Computed values

According to r2SCAN, GeSi3 (#115) has a Si–Si nearest-neighbor distance of 2.36 angstrom and a nearest-neighbour Ge–Si distance of 2.39 angstrom.

At the r2SCAN level, Ba2PdZn6Al (#166) shows a nearest-neighbour Pd–Zn distance of 2.46 angstrom, a nearest-neighbour Zn–Al distance of 2.61 angstrom and a nearest-neighbour Ba–Zn distance of 3.42 angstrom.

According to r2SCAN, YCoGa2 (#65) has a nearest-neighbour Co–Ga distance of 2.38 angstrom and a nearest-neighbour Y–Ga distance of 3.06 angstrom.

At the r2SCAN level, Cu4Zn3Ga2 (#166) shows a nearest-neighbour Cu–Ga distance of 2.43 angstrom and a nearest-neighbour Cu–Zn distance of 2.47 angstrom.